DFT results

* gaseous RuI2(CO)3⁺, doublet, rearranged, cation of: tricarbonyldiiodoruthenium: ωB97X-D3(BJ) zero point energy (ZPE) 0.754 eV
* a-SiO2 with an OH site density of 4.1 sites/nm², reaction O-H* + SiH(NMe2)3 → O-SiH(NMe2)2* + HNMe2 (SiH(NMe2)3 = tris(dimethylamino)silane) at a full inhibitor layer of (dimethylamino)trimethylsilane (bound by SiMe3(NMe2) + H* → SiC3H9* + C2H7N; 2.8 per nm²), less one molecule per cell,, 1.45 nm² surface unit cell: HSE06-D3(BJ)//r2SCAN+rVV10 (remark: not checked against measurements; a higher saddle may lie on the way; an unconfirmed saddle; one patch of a glass that a learned potential made; the slab has a lower form) ETS relative to the separated reactants 0.24 eV, barrier height measured from the adsorbed state 1.01 eV, ETS(inhibited) − ETS(uninhibited), each at its best site 0.86 eV
* Ti(cyclo[CCHCHCHCHCH])(C6H6) adsorbed on Al-terminated γ-TiAl(110): rev-vdW-DF2 shortest Ti-Al distance (adsorbate Ti, surface Al) 2.79 Å, shortest bond from adsorbate Ti to surface Ti 2.85 Å, shortest C-Al distance (adsorbate C, surface Al) 2.07 Å, longest titanium-carbon bond length in the adsorbate 2.48 Å, longest intra-adsorbate C-C bond length 1.45 Å
* gas-phase reaction [Ba(OMe)2]2 → 2 Ba(OMe)2: CCSD(T)//PBE0-D3(BJ) (remark: not checked against measurements) heat of dissociation at 298 K 208.3 kJ/mol